Computed values

According to optB86b-vdW on r2SCAN geometries, Ir<sub>N</sub> in trigonal Nb<sub>2</sub>N (No. 162) (lowest-energy inequivalent site) (remark: not checked against measurements) has a solution energy (against bulk Ir and N2) of 6.81 eV.
According to r2SCAN, an In atom (bonded to 5 O; to 6 O without the defect; 2.64 Å from the defect) at an O vacancy holding one H (charge +1; as H on metal; the missing O was bonded to 3 In and 1 Ga; nearest metals Ga at 1.9 Å, In at 2.3 Å, In at 2.6 Å, In at 2.7 Å and Ga at 3.6 Å) in amorphous In-Ga oxide (In:Ga = 1:1) (remark: not checked against measurements; a learned potential made the glass; without the cell's charged background, about 0.2 eV higher per unit of positive charge; with the core hole its sign may differ) has an initial-state In 1s binding-energy shift (relative to its element's mean in the defect-free film) of 0.49 eV and an initial-state In 1s binding-energy shift (relative to the same atom without the defect) of 0.26 eV.
According to r2SCAN ΔSCF, an In atom (neighbours O at 2.10, 2.13, 2.13, 2.18, 2.27 and 2.31 Å; nearest metal Zn at 3.13 Å) in amorphous indium gallium zinc oxide with an atomic ratio of In:Ga:Zn = 5:1:3 (quenched, defect-free, sample ID 5) (remark: not checked against measurements; a learned potential made the glass) has a core-level In 3d binding-energy shift (relative to its element's mean in the defect-free film) of -0.39 eV.
At the harmonic transition-state theory on r2SCAN+rVV10//rev-vdW-DF2 level, the reaction Al(N(CH<sub>3</sub>)<sub>2</sub>)(C<sub>2</sub>H<sub>5</sub>)* → Al(C<sub>2</sub>H<sub>5</sub>)* + N(CH<sub>3</sub>)<sub>2</sub>* on Al-terminated D023-ZrAl<sub>3</sub>(110) (remark: the same calculation in rev-vdW-DF2 missed its lab check on barriers) shows a log10 of the forward rate constant in s⁻¹ (200 °C) of 5.5, a log10 of the forward rate constant in s⁻¹ (300 °C) of 7.0, a log10 of the forward rate constant in s⁻¹ (400 °C) of 8.0 and a log10 of the backward rate constant in s⁻¹ (300 °C, per site at unit coverages) of 5.2.
According to HSE06 on r2SCAN geometries, an O atom (bonded to 3 Ga; 2.91 Å from the defect) at an O vacancy holding one H (charge +1; as H on metal; the missing O was bonded to 3 Ga; nearest metals Ga at 2.0 Å, Ga at 2.0 Å, Ga at 2.2 Å, Ga at 3.1 Å and Ga at 3.3 Å) in amorphous Ga2O3 (remark: such values missed their lab check; a learned potential made the glass) has a quadrupole coupling C_Q of ¹⁷O of 4.66 MHz.
According to r2SCAN+rVV10, the band of the bend of OH bonded to two Hf (the highest in wavenumber of 4 such; one mode per cell) at the reacting site after the step O-H* + SiH3(NSi2H6) → O-SiH3* + disilazane on hydroxylated monoclinic HfO<sub>2</sub>(-111) slab carrying 2.3 bridging and 2.3 terminal OH groups per square nanometer (slab model with a cell area of 1.3 nm²) (remark: not checked against measurements; the product may have lower forms) has an infrared intensity (per cell, field normal to the surface) of 1.7 km/mol.
At the HSE06+rVV10 on r2SCAN+rVV10 geometries level, one Sn atom on a free-standing 1H-WSe<sub>2</sub> monolayer with an Se tetravacancy, two adjacent sites vacant in both the top and bottom faces (remark: the same calculation in r2SCAN+rVV10 missed its lab check) shows a binding energy (at its deepest site, against the free atom, positive if bound) of 3.97 eV, an energy relative to the free atom (at the transition state for passing through) of -2.65 eV, an energy relative to an adatom on the pristine sheet (at its deepest site) of -2.99 eV and an energy relative to an adatom on the pristine sheet (at the transition state for passing through) of -1.66 eV.
According to DD-PBE0 on HSE06 geometries, Mo<sub>Al</sub> in alpha-Al<sub>2</sub>O<sub>3</sub> (charge +2, spin 1/2, about C1 symmetry, nucleus: Mo with 6 O at 1.81 to 2.02 Å, part of the defect and with the most spin) (remark: not checked against measurements) has a quadrupole coupling eQVzz/h of ⁹⁵Mo of -7.06 MHz.
According to ωB97M-V/C-PCM//B3LYP-D4, the aqueous cleavage of the Si-N bond of Si(NHSiH3)(OH)2-NHSiH3 (a cluster model of silicon nitride) by HF2⁻ with NH4⁺ (3 further explicit waters, etchant at 1 mol/L, its parts already together, associative path) (remark: this method missed its lab check) has a Gibbs energy of the reactant complex relative to the separated reactants (25 °C) of 18.0 kJ/mol, a Gibbs energy of the first transition state relative to the separated reactants (Si-F forms, 25 °C) of 56.2 kJ/mol, a Gibbs energy of the first intermediate relative to the separated reactants (adduct, 25 °C) of 36.9 kJ/mol, a Gibbs energy of the second transition state relative to the separated reactants (H transfer, 25 °C) of 56.3 kJ/mol, a Gibbs energy of the second intermediate relative to the separated reactants (adduct, 25 °C) of 6.0 kJ/mol and a Gibbs energy of the third transition state relative to the separated reactants (Si-N breaks, 25 °C) of 10.0 kJ/mol.
According to ωB97M-V/SMD//B3LYP-D4, the H<sub>2</sub>SO<sub>4</sub>-facilitated splitting of the Si–N linkage of SiF<sub>3</sub>-NHSiH<sub>3</sub> (a molecular model of silicon nitride) by water in aqueous media (reactants plus 3 explicit H2O, preformed etchant complex conc. 1 M, associative mechanism) (remark: this method missed its lab check) has an electronic energy of the fourth transition state relative to the separated reactants (Si-O breaks and H transfer) of -62.9 kJ/mol.
At the rev-vdW-DF2 level, F diffusion toward the bulk at the Sc-terminated ScSi(010) surface (cell axes with c < a < b, adsorbed F at 5.2 nm⁻² (3/cell), least-bound atom only, rest left on the surface, inward from its best surface site to its best site in the top 2.15 Å) (remark: not checked against measurements; a lower route may have been missed; the saddle leads to a state with another adatom moved) shows an overall barrier (without zero-point energy) of 2.92 eV, a zero-point correction to the barrier of 0 eV and a rate prefactor (300 °C) of 5.6e+11 s⁻¹.
At the r2SCAN + T-matrix and Boltzmann transport level, Ti<sub>Ga</sub> in GaAs (neutral charge state, 1 unpaired electron, defect concentration 1 × 10²⁰ cm⁻³) (remark: this method missed its lab check; leaves out scattering by the defect's spin or reorientation) shows a reduction of the lattice thermal conductivity at 300 K of 36 % and an added thermal resistivity at 300 K of 13 m K/kW.